Calculated properties

TiSiC2 (space group P6_3mc), under biaxial strain of -3% in the (10-10) plane
functional: GGA-PBEsol
calculated VBM–CBM gap: 0.9 eV

Si2CN4 (space group Aea2), +0.5% biaxial strain in the (001) plane
functional: EV93
calculated VBM–CBM gap: 4.7 eV

Ag2BiGaTe4 (space group I-4)
functional: r2SCAN+D3(BJ)
calculated VBM–CBM gap: 0.9 eV

Pb3SnSe4 (space group R-3m)
functional: HISS
calculated VBM–CBM gap: 0.6 eV

Fe2Co3 (space group I4/mmm)
functional: HSE
calculated VBM–CBM gap: 0.0 eV

CdTe5 (space group P2/m), using the MnTe5 cell parameters
functional: GGA-PBEsol
calculated VBM–CBM gap: 0.0 eV

PbSi3 (space group P3m1)
functional: HSE
calculated VBM–CBM gap: 0.0 eV

V3IrPt2 (space group C2/m)
functional: OFR2
calculated VBM–CBM gap: 0.0 eV